{"formula": "one W atom on free-standing monolayer 1H-MoS2 with two S vacancies, one in each face and as close as they can be, at 6% biaxial tension", "case": "where it lands, in a periodic sheet of 79 atoms", "xc": "HSE06+rVV10 on r2SCAN+rVV10 geometries", "energy of the highest occupied state referenced to the atom-side vacuum level [eV]": -5.80, "E_LUMO − E_vac (atom side) [eV]": -5.26}
{"formula": "one K atom on free-standing monolayer 1H-MoTe2 with O in place of one Te of the upper face", "case": "where it lands from above, in a periodic sheet of 63 atoms", "xc": "HSE06+rVV10 on r2SCAN+rVV10 geometries", "energy of the highest occupied state referenced to the atom-side vacuum level [eV]": -4.26, "E_LUMO − E_vac (atom side) [eV]": -3.34}
{"formula": "single K atom on free-standing ML 1H-WSe2 with one empty Se column", "case": "adatom binding site, substrate supercell of 79 atoms", "xc": "HSE06+rVV10 on r2SCAN+rVV10 geometries", "energy of the highest occupied state referenced to the atom-side vacuum level [eV]": -4.24, "E_LUMO − E_vac (atom side) [eV]": -3.38}
{"formula": "one Re atom on free-standing monolayer h-BN with a four-atom hole (one N and its three neighbours)", "case": "where it lands, in a periodic sheet of 68 atoms", "xc": "r2SCAN+rVV10", "energy of the highest occupied state referenced to the atom-side vacuum level [eV]": -5.85, "E_LUMO − E_vac (atom side) [eV]": -5.38}
{"formula": "one molybdenum atom on an unsupported 1T-phase ZrS2 monolayer with one sulfur vacancy on the upper side", "case": "adsorption from the upper side, 47 sheet atoms per supercell", "xc": "r2SCAN+rVV10", "energy of the highest occupied state referenced to the atom-side vacuum level [eV]": -5.52, "E_LUMO − E_vac (atom side) [eV]": -4.81}
{"formula": "single Cr atom on unsupported 1H-phase WSe2 monolayer with a W vacancy and three of the Se atoms bonded to it also missing, cut from the upper face", "case": "adsorption from the upper side, 77 sheet atoms per supercell", "xc": "HSE06+rVV10 on r2SCAN+rVV10 geometries", "energy of the highest occupied state referenced to the atom-side vacuum level [eV]": -5.48, "E_LUMO − E_vac (atom side) [eV]": -4.86}
{"formula": "single Rh atom on freestanding pristine monolayer ZrS2 in the 1T phase", "case": "adatom binding site, substrate supercell of 48 atoms", "xc": "r2SCAN+rVV10", "energy of the highest occupied state referenced to the atom-side vacuum level [eV]": -5.87, "E_LUMO − E_vac (atom side) [eV]": -5.53}
{"formula": "one Pb atom on free-standing monolayer 1H-MoS2 with two neighbouring S vacancies in the upper face", "case": "where it lands from above, in a periodic sheet of 79 atoms", "xc": "HSE06+rVV10 on r2SCAN+rVV10 geometries", "energy of the highest occupied state referenced to the atom-side vacuum level [eV]": -5.77, "E_LUMO − E_vac (atom side) [eV]": -4.77}